First-principles data

According to PET-OMAD-S (machine-learned potential), Ge1 La3 S2 (space group C2/m, no. 12) (C2/m order) has a formation energy of -1.68 eV atom⁻¹.